DFT results

loss of one H atom from adsorbed CH4 to the Mo(321) surface, leaving CH3* and H*, at a carbon precoverage of 5.4 atoms per nm², 1.11 nm² of surface per periodic cell by RPBE//rev-vdW-DF2 (remark: not checked against measurements; the surface itself rearranges; the layer rearranges into a lower form than its reference; the layer has a lower arrangement that the search missed) => energy of reaction with all species adsorbed separately -1.10 eV
bond scission of adsorbed Ru(CH2CHCH2)2 that gives Ru(CH2CHCH2)(CH2CCH2)* and H* on ruthenium (0001) by r2SCAN+rVV10//rev-vdW-DF2 (remark: this method puts whole depositions too far uphill) => energy of reaction with all species adsorbed separately -0.44 eV